When SrCa4Au2 (P2_1/m) is calculated with MACE-MPA-0 (machine-learned potential), the G_VRH is 9.40 GPa, the modulus of elasticity (Hill average) is 25.08 GPa, the νH is 0.334, the polycrystalline longitudinal sound velocity is 2.857 km/s, the S-wave velocity of the polycrystalline material is 1.425 km/s and the θD from the mean sound velocity is 148.6 K.

When a neutral N interstitial in MgRh2Ni (I-4m2) (32-atom cell) is calculated with PBEsol (remark: doubtful: the average over energy may be far from the value at the Fermi level itself, and can even change the other way), the near-Fermi-level density of states (DOS, window half-width ≈ 0.4 eV) is 1.071 states/eV per atom.

When the (101) surface plane of Mg4GaSn5 (P4/mmm) (slab thickness = 9.9 Å) is calculated with PBEsol (remark: doubtful), the near-Fermi-level density of states (DOS, window half-width ≈ 0.2 eV) is 0.489 states/eV per atom.

We ran r2SCAN on a neutral interstitial H atom (H_i) in Sn2Sb2Te5 (P-3m1) (relative to the pure elements, supercell of 36 atoms) (remark: doubtful: it includes the strain energy of another functional's geometry) and found that its ΔEf is 1.28 eV.

We ran PBEsol on Ru substituting for Fe (next to 4 Cr and 4 Fe) in VCrFe2 (F-43m) (12.5% Ru) and found that its unit-cell parameter a is 5.676 Å, its average of the 8 shortest interatomic distances from the doping site is 2.492 Å and its volume change per atom is 2.374 %.

When the (100) surface of Ba2MgF6 (I4/mmm) (4.0 Å film) is calculated with HSE06, the surface energy per unit area is 0.34 J m⁻².

When Mn at the Nb position (MnNb) in L12 NbRu3 (substituted fraction x = 1/8) is calculated with PBEsol (remark: doubtful), the net spin magnetic moment per cell is 0.550 Bohr magnetons.

When the (10-10) surface plane of Hf2NbC3 (P-3m1) (slab thickness = 11.1 Å) is calculated with vdW-DF3-opt2 (remark: doubtful: it includes the strain energy of another functional's geometry), the surface energy per unit area is 3.84 J m⁻².

We ran r²SCAN+SOC on P substituting for S (site 2 of 3) in NbW3S3Se5 (Pm) (1 in 6) (remark: doubtful: it includes the strain energy of another functional's geometry) and found that its energy of substitution is 1.72 eV.

When the (11-20) surface plane of AlB2 (P6/mmm) (slab thickness = 9.0 Å) is calculated with r2SCAN, the near-Fermi-level density of states (DOS, window half-width ≈ 0.2 eV) is 0.196 states/eV per atom.

When the (001) surface plane of CsO4Br (I4_1/amd) (slab thickness = 18.5 Å) is calculated with r²SCAN+D3(BJ), the surface energy per unit area is 0.17 J m⁻².

When the (001) surface plane of TiAu2Zn2 (Cmcm) (slab thickness = 6.5 Å) is calculated with rev-vdW-DF2, the near-Fermi-level density of states (DOS, window half-width ≈ 0.2 eV) is 0.666 states/eV per atom.